Simulation summary

1. hexagonal Al6RuSi2 in P-62m: PET-OMAD-S (machine-learned potential) (remark: without LO-TO splitting) highest Γ-point phonon frequency 368 cm-1
2. orthorhombic Al3Ga3InSb7 in Imm2: HSE06 theoretical largest energy gap near the Fermi level 1.089 eV, theoretical E_LUMO − E_HOMO 1.089 eV
3. TiRuP in P-62m: r2SCAN+SOC average DOS within approximately ±0.2 eV of the Fermi level 0.693 states/eV per atom
4. tetragonal MoW6Nb in P4/mmm: r2SCAN length of lattice vector a 4.498 Å, lattice parameter c 6.362 Å
5. monoclinic Ge3SSeTe in Cm, V_Se[0], 24-atom cell, from the pure elements: PBEsol ΔEf 2.44 eV
6. YScCSe in R3m, neutral Sc-on-Y antisite, 64-atom cell: PBEsol theoretical E_LUMO − E_HOMO 0.000 eV
7. monoclinic ScSbS2 in C2/c: HSE06 average DOS within approximately ±0.4 eV of the Fermi level 0.140 states/eV per atom
8. orthorhombic Au3Pt in Pmm2, Zn_Pt, 1 in 8: HISS average DOS within approximately ±0.4 eV of the Fermi level 0.268 states/eV per atom